First-principles data

We ran r2SCAN meta-GGA on Pd hopping between interstitial positions in cubic TiC (Fm-3m) and found that its Bader charge of Pd in the lowest-energy configuration is -0.58 e, its μ(Pd) in the lowest-energy state is 0 Bohr magnetons, its defect relaxation volume in the ground state is 21.0 Å3, its closest Pd-C contact in the lowest-energy structure is 2.09 Å and its closest Pd-Ti contact in the lowest-energy structure is 2.36 Å.
We ran HSE06 ΔSCF on r2SCAN geometries on a Ga atom (neighbours O at 1.83, 1.85, 1.85 and 1.87 Å; nearest metal Ga at 3.02 Å; 2.35 Å from the defect) at interstitial H (charge +1; as a hydroxyl; nearest metals Ga at 2.4 Å, Zn at 2.5 Å, Ga at 3.2 Å, Ga at 3.3 Å and In at 3.4 Å) in amorphous InGaZnO4 generated with a cooling rate of 270 K/ps (remark: not checked against measurements; a learned potential made the glass; without the cell's charged background, about 0.2 eV higher per unit of positive charge) and found that its ΔBE(Ga 2p) relative to the Ga mean in the defect-free film is 0.44 eV.
We ran transition-state theory on RPBE with PBEsol's prefactor on a single Co adatom on Ti(0001) (remark: the same calculation in r2SCAN+rVV10 missed its lab check on barriers; the adatom is metastable, as it's lower once it enters or rearranges the surface; functionals disagree on its spin; the prefactor is assumed, and may be tenfold off) and found that its surface exchange rate per path for the adatom at 25 °C is 8.8e-11 s⁻¹, its surface exchange rate per path for the adatom at 100 °C is 3e-06 s⁻¹, its surface exchange rate per path for the adatom at 250 °C is 0.43 s⁻¹ and its surface exchange rate per path for the adatom at 400 °C is 310 s⁻¹.
We ran r2SCAN meta-GGA on an O atom (bonded to 1 In, 1 Ga and 2 Zn; 3.47 Å from the defect) at an O vacancy with one H 4.2 Å away (charge -1; as H on metal; the missing O was bonded to 4 Zn; the metals nearest to the vacant site are Zn at 1.5 Å, Zn at 1.7 Å, In at 2.1 Å, Zn at 2.7 Å and Zn at 3.3 Å) in amorphous In-Ga-Zn oxide (In:Ga:Zn = 1:1:4) (remark: such values missed their lab check; a learned potential made the glass; it may ionize in a larger cell; metals trap two of the electrons, and in HSE06 such forms are almost never as stable as charge +1) and found that its C_Q(¹⁷O) is 2.48 MHz and its electric field gradient asymmetry parameter is 0.27.